First-principles data

## 4H-CSi, Si-on-C antisite paired with a vanadium-for-Si substitution, minimum-energy configuration at every charge state
DFT-r2SCAN results
remark: not checked against measurements
lowest principal value of the elastic dipole (positive if it expands the crystal) (charge 0): 13.7 eV
middle principal value of the elastic dipole (positive if it expands the crystal) (charge 0): 28.8 eV
highest principal value of the elastic dipole (positive if it expands the crystal) (charge 0): 29.0 eV